r²SCAN predicts that Bi2ZnO6 [P42/mnm] has a N(E_F) including spin-orbit coupling of 0.04 per eV per atom.

r²SCAN predicts that orthorhombic Sn4Au4Y3 [Immm] has a N(E_F) including spin-orbit coupling of 0.19 per eV per atom.

r²SCAN gives tetragonal ZnAuScCa [P4mm] a N(E_F) including spin-orbit coupling of 0.59 per eV per atom.

r²SCAN predicts that triclinic U2CuLi3Se6 [P-1] has a N(E_F) including spin-orbit coupling of 0.18 per eV per atom.

r2SCAN+rVV10 gives monoclinic SnHfSe4 [C2/m] a N(E_F) including spin-orbit coupling of 0.14 per eV per atom.

r²SCAN gives AuZr4N3 [P63/mmc] a N(E_F) including spin-orbit coupling of 0.37 per eV per atom.

r2SCAN+rVV10 gives monoclinic Pd2NbTe3 [P21/m] a N(E_F) including spin-orbit coupling of 0.49 per eV per atom.

r²SCAN gives orthorhombic GaIn3IrCa [Pmma] a N(E_F) including spin-orbit coupling of 0.20 per eV per atom.

r²SCAN predicts that Y2RhPt9 [P4/mmm] has a N(E_F) including spin-orbit coupling of 0.85 per eV per atom and an atomization energy per atom with SOC of 5.62 eV/atom.

r²SCAN predicts that tetragonal Sn2Zn2Ba [P4/nmm] has a N(E_F) including spin-orbit coupling of 0.25 per eV per atom.

r2SCAN+rVV10 predicts that monoclinic Th2YCs3S6 [C2/m] has a N(E_F) including spin-orbit coupling of 0.49 per eV per atom.

r²SCAN predicts that tetragonal RuHfSc4 [P4/mmm] has a N(E_F) including spin-orbit coupling of 0.88 per eV per atom and an atomization energy per atom with SOC of 4.90 eV/atom.